Simulation summary

At the PBEsol level, Ga3Al3P4N2 (P3m1, trigonal) (remark: without LO-TO splitting) shows a highest-frequency Γ mode without LO–TO splitting of 603 cm⁻¹.

According to MACE-MPA-0 (machine-learned potential), Ag3Ga2 (C2/m) (remark: without LO-TO splitting) has a highest-frequency Γ mode without LO–TO splitting of 218 cm⁻¹.

According to SevenNet-l3i5 (machine-learned potential), Ti2GeN (P63/mmc) (remark: without LO-TO splitting) has a highest-frequency Γ mode without LO–TO splitting of 530 cm⁻¹.

At the PBEsol level, Nb3Ni2 (P6_3/mmc, hexagonal) (remark: without LO-TO splitting) shows a highest-frequency Γ mode without LO–TO splitting of 263 cm⁻¹.